Q: What does r2SCAN+rVV10 give for MoCl5 adsorbed on a full inhibitor layer of (dimethylamino)trimethylsilane (bound by SiMe3(NMe2) → SiC5H14N* + ½ H2; 1.9 per nm²), less one molecule per cell, on bare cubic TaN(100), distorted (1.54 nm² cell) (remark: its electronic state is in doubt; the ideal slab's distortion is peculiar to this cell)?
A: The shortest distance from the molecule's Cl to the surface's Ta is 2.42 Å, the height of the precursor's Mo above the undisturbed layer's top heavy atom is -2.8 Å and the net Bader charge of the adsorbed molecule is -1.85 e.